compound  space group  case  functional  remark  local magnetic moment on the P atom in charge state -3, within its PAW sphere [Bohr magnetons]
YAl$_{3}$N$_{4}$  Cm  phosphorus at the aluminum position, an ordered alloy, on the 2a site with 4 N neighbours at a mean 1.96 Å  r2SCAN meta-GGA  a lower state may be missing; this charge state isn't settled  0.28